Calculated properties

Task: estimate the r²SCAN+U result for KSr2Ti2OsO9 (space group P-3m1).
Answer: maximum local magnetic moment 1.23 Bohr magnetons, magnetization 0.00 T and E(lowest non-FM order) − E(FM) -108 meV per magnetic atom

Task: estimate the DFT (r2SCAN) result for Ge2ReO6 (space group P-31m).
Answer: computed Eg (direct) 1.25 eV

Q: What does DFT (r2SCAN) give for ZrVGe (space group P-62m)?
A: The maximum local magnetic moment is 1.74 Bohr magnetons, the magnetization is 0.00 T, the magnitude of the spin polarisation of the Fermi-level density of states is 0.00 % and the E(lowest non-FM order) − E(FM) is -66 meV per magnetic atom.

Task: estimate the r²SCAN+U result for CaFeScO4 (space group P4/nmm).
Answer: density 3.79 g cm⁻³ and energy relative to the most stable decomposition products 282 meV per atom

Task: estimate the r²SCAN+rVV10 result for ZrSnSiO6 (space group Imma).
Answer: density 5.51 g cm⁻³, energy relative to the most stable decomposition products 50 meV per atom and cohesive energy 6.41 eV/atom

Task: estimate the DFT (r2SCAN) result for Pd5C3Bi (space group C2).
Answer: E_f -0.09 eV/atom

Task: estimate the DFT (r2SCAN) result for TiBN2 (space group Pmc21).
Answer: density 4.13 g cm⁻³, energy relative to the most stable decomposition products 373 meV per atom, cohesive energy 6.40 eV/atom and DOS at EF 0.14 per eV per atom

Task: estimate the r²SCAN+rVV10 result for Mg3Sb2As4 (space group I4122).
Answer: total magnetic moment per atom 0.00 μ_B/atom